Calculated properties

Task: estimate the DFT (PBEsol) result for Hf3 O8 Zr1 (space group Pmm2, No. 25) (+1.5% biaxial strain in the (010) plane).
Answer: average of the two in-plane principal stresses (tension taken as positive) 4.033 GPa

Task: estimate the DFT (PBE) result for Ca2Cu6P5 (space group I4/mmm) (+1% biaxial strain in the (001) plane) (remark: doubtful).
Answer: average of the two in-plane principal stresses (tension taken as positive) 1.304 GPa

Task: estimate the DFT (r2SCAN) result for Hf1 P4 W2 Zr1 (space group Pmm2, No. 25) (-2.25% biaxial strain in the (010) plane, other dimensions held).
Answer: average of the two in-plane principal stresses (tension taken as positive) -11.12 GPa

Task: estimate the DFT (PBE) result for Ge3 N8 Si3 (space group Pm, No. 6) (+2% biaxial strain in the (100) plane).
Answer: average of the two in-plane principal stresses (tension taken as positive) 6.994 GPa

Task: estimate the DFT (PBE) result for Cs2Au2Br3Cl3 (space group Fmm2) (-2.4% biaxial strain in the (100) plane).
Answer: average of the two in-plane principal stresses (tension taken as positive) -0.564 GPa

Q: What does DFT (PBE) give for N7 Sc4 Y3 (space group C2/m, No. 12) (-2.4% biaxial strain in the (001) plane)?
A: The average of the two in-plane principal stresses (tension taken as positive) is -10.49 GPa.

Q: What does DFT (PBEsol) give for Co1 Cu1 Sn2 (space group P3̄m1, No. 164) (-2.4% biaxial strain in the (11-20) plane, other dimensions held) (remark: doubtful)?
A: The average of the two in-plane principal stresses (tension taken as positive) is -7.098 GPa.

Task: estimate the DFT (PBE) result for KBiHf2O6 (space group Amm2) (+4.5% biaxial strain in the (001) plane, other dimensions held).
Answer: average of the two in-plane principal stresses (tension taken as positive) 13.09 GPa

Q: What does DFT (PBE) give for SnSi3Ge4 (space group Amm2) (-3% biaxial strain in the (001) plane, other dimensions held)?
A: The average of the two in-plane principal stresses (tension taken as positive) is -5.182 GPa.

Q: What does DFT (PBEsol) give for K2SnO3 (space group Pnma) (+1.5% biaxial strain in the (100) plane)?
A: The average of the two in-plane principal stresses (tension taken as positive) is 1.375 GPa.

Q: What does DFT (PBE) give for Ge1 N4 Si2 (space group Pm, No. 6) (-1% biaxial strain in the (001) plane)?
A: The average of the two in-plane principal stresses (tension taken as positive) is -4.275 GPa.

Task: estimate the DFT (PBEsol) result for Se1 Te11 (space group C2, No. 5) (-2% biaxial strain in the (001) plane).
Answer: average of the two in-plane principal stresses (tension taken as positive) -1.032 GPa

Task: estimate the rev-vdW-DF2 result for Mo4 Se3 Te5 (space group Pm, No. 6) (-2% biaxial strain in the (001) plane).
Answer: average of the two in-plane principal stresses (tension taken as positive) -3.663 GPa

Task: estimate the DFT (PBE) result for Ge3 Si2 Sn1 (space group I4̄m2, No. 119) (-3% biaxial strain in the (001) plane).
Answer: average of the two in-plane principal stresses (tension taken as positive) -3.930 GPa

Task: estimate the DFT (r2SCAN) result for Ba1 Hf2 O6 Sr1 (space group P4/mmm, No. 123) (+3% biaxial strain in the (001) plane, other dimensions held).
Answer: average of the two in-plane principal stresses (tension taken as positive) 11.23 GPa

Q: What does DFT (PBEsol) give for K2TaVO6 (space group Amm2) (-2.25% biaxial strain in the (001) plane, other dimensions held)?
A: The average of the two in-plane principal stresses (tension taken as positive) is -9.229 GPa.